Ba2CrRuO6 [No. 225] was studied in r2SCAN+U, where its mass density equals 6.90 g/cc.
CaLaCrO4 [No. 39] was studied in PBE, where its mass density equals 5.42 g/cc, its decomposition energy (negative if stable) equals 29 meV/atom and its crystal binding energy relative to isolated atoms equals 6.05 eV/atom.